Calculated properties

formula & symmetry & theory & remark & result \\
\hline
Sn3Br4F8(100) surface & P21/c & r²SCAN+rVV10 & - & E_vac − E_VBM (semilocal DFT) 7.61 eV; E_vac − E_CBM (semilocal DFT) 5.61 eV \\
Cr2Hf(331) surface & Fd-3m & r2SCAN meta-GGA & - & specific surface energy 2.35 J m⁻² \\
Mg3BN3 & P4/mmm & HSE06 hybrid DFT & - & calculated direct gap E_g^dir 1.50 eV \\
Nb7RuHfCuO21(001) surface & P1 & r2SCAN meta-GGA & may be polar & specific surface energy 1.18 J m⁻² \\